compound; symmetry; functional; result
VFe2Ni; R-3m; DFT-r2SCAN; "EFG V_zz (Fe) -3.03 ×10²¹ V/m²; EFG asymmetry parameter η at the Fe site 0.11; EFG V_zz (Ni) 1.38 ×10²¹ V/m²; EFG asymmetry parameter η at the Ni site 0.33; magnitude of the Ni quadrupole coupling constant 5.41 MHz; highest Ni NQR frequency 2.75 MHz"
C₁₃H₁₂Cl₂O₆Zn; P1̄, #2; r2SCAN+rVV10; "EFG V_zz (Zn) 6.56 ×10²¹ V/m²; EFG asymmetry parameter η at the Zn site 0.32; magnitude of the Zn quadrupole coupling constant 19.4 MHz; highest Zn NQR frequency 5.69 MHz"
Zr₄Al₃ intermetallic; P6/mmm, #191; DFT-r2SCAN; "EFG V_zz (Al) -1.52 ×10²¹ V/m²; EFG asymmetry parameter η at the Al site 0.99; magnitude of the Al quadrupole coupling constant 5.40 MHz; highest Al NQR frequency 1.43 MHz"
strontium scandium zirconium arsenide Sr₂ScZrAs₄; P2/m, #10; r2SCAN+rVV10; "EFG V_zz (Sc) 0.43 ×10²¹ V/m²; EFG asymmetry parameter η at the Sc site 0.74; magnitude of the Sc quadrupole coupling constant 2.30 MHz; highest Sc NQR frequency 0.465 MHz; EFG V_zz (Zr) 1.23 ×10²¹ V/m²; EFG asymmetry parameter η at the Zr site 0.76"